Simulation summary

compound; symmetry; theory; modulus of rigidity [GPa]; tensile modulus [GPa]
Na2ReO4; I4/mmm; r2SCAN meta-GGA; 52; 134